r²SCAN predicts that chalcopyrite AgAlSe2 (+0.8% uniaxial strain along [110]) has an optical absorption threshold at 10 per micron of 3.290 eV, a spectral reflectance at 589 nm of 21.78 %, an optical constant n at 589 nm of 2.746, an extinction coefficient κ (λ = 589 nm) of 0.104, an optical constant n at 193 nm of 2.472 and an extinction coefficient κ (λ = 193 nm) of 1.633. In experiments on unstrained AgAlSe2 (chalcopyrite, I-42d), the refractive index is 2.47.
GGA-PBEsol predicts that Al2TaC2 (Immm) (remark: without LO-TO splitting) has a highest phonon wavenumber at q = 0 (without LO–TO splitting) of 685 1/cm.
r2SCAN+D3(BJ) predicts that Lu5Se4P (I4/mmm) has a DOS near EF (about ±0.2 eV) of 0.343 states/eV per atom.
HSE gives MoRuCu (I4mm) a calculated band gap Eg of 0.00 eV.
r²SCAN predicts that KFeSe2 (C2/c) (+1.5% biaxial strain in the (001) plane) has a longest K–neighbour distance in the first coordination sphere of 3.634 Å and a strain component in the direction normal to (001) of -0.499 %.
PET-MAD-S 1.6 (machine-learned potential) predicts that LaZnSb (P63/mmc) (remark: doubtful: it relaxed to a cell whose proportions differ from the given one's by over 8%) has a minimum optical phonon frequency ω_min at the Γ point (imaginary modes negative) of 43.58 1/cm.
vdW-DF2 predicts that C4Br2F6Te (C2/c) (at 6 GPa) has a harmonic average of the effective mass of holes over crystal directions of 1.474 m₀.
GGA-PBEsol predicts that monoclinic Ba2BiTaO6 (+2% uniaxial strain along [100]) has a lattice constant a of 10.60 Å, a lattice parameter b of 5.989 Å, a cell length c of 6.115 Å, a density of 8.063 g/cc, an average nearest-neighbour interatomic distance of 2.162 Å and a distance from oxygen to the closest atom in its first coordination shell of 1.996 Å.
r²SCAN predicts that beta-SnSe (+1.5% biaxial strain in the (001) plane) has a calculated minimum direct band gap of 0.628 eV. In the lab, unstrained SnSe (Pnma) shows a smallest direct gap of 1.3 eV.
PBEsol+DMFT predicts that PtFe15 (Pm-3m) (-0.5% uniaxial strain along [001]) has a long-time d-shell moment in the paramagnet (maximum over sites) of 1.859 Bohr magnetons and a max. d-shell μ_inst of 2.393 Bohr magnetons.
r²SCAN predicts that ScGa3C3 (P63/mmc) has a calculated minimum direct band gap of 1.825 eV.
GGA-PBEsol predicts that TiNbN2 (R-3m) has a formation enthalpy of -1.60 eV atom⁻¹.